Computed values

According to r²SCAN, the (0001) surface of BiAlTeO6 (space group P312) (another cut) (remark: may be polar) has an E_surf of 2.4 J m⁻².
According to r²SCAN, a (0 1 0)-oriented surface of AgLu7Ge4O20 (space group No. 2) has an E_surf of 1.0 J m⁻².